Formula; Space group; Case; Functional; Remark; Result
bare Cu2O(111); -; N atom (bonded to 2 H and C, and to Cu of the surface) of intact adsorbed aniline, coverage 0.81 per nm²; PBEsol ΔSCF on r2SCAN+rVV10 geometries; "not checked against measurements; another termination may be more stable; the surface is metastable, as it has a lower form; includes a rearrangement of the slab"; core-level N 1s binding-energy shift (relative to N bonded to 2 H and C in gaseous aniline) 0.82 eV
cubic Y2O3; Ia-3; N–Hf defect pair (N_O–Hf_Y), charge 0, on the Y site with 6 O at 2.25 to 2.33 Å, atom: N with 1 Hf at 2.03 Å and 3 Y at 2.27 to 2.35 Å, part of the defect; HSE06 ΔSCF on r2SCAN geometries; such values missed their lab check; core-level N 1s binding-energy shift (relative to N on O's site at charge -1) 0.78 eV
AlN; -; Ga–Be defect pair (Ga_Al–Be_Al), charge -1, atom: N with 1 Be at 1.82 Å, 2 Al at 1.86 Å and 1 Ga at 1.93 Å, 1.8 Å from the defect; PBEsol ΔSCF on r2SCAN geometries; such values missed their lab check; core-level N 1s binding-energy shift (relative to the perfect crystal) -0.80 eV
GaN; -; Sn–B defect pair (Sn_Ga–B_Ga), charge +1, atom: N with 1 B at 1.69 Å, 2 Ga at 2.02 to 2.03 Å and 1 Sn at 2.08 Å, 1.7 Å from the defect; HSE06 ΔSCF on r2SCAN geometries; such values missed their lab check; core-level N 1s binding-energy shift (relative to the perfect crystal) 0.93 eV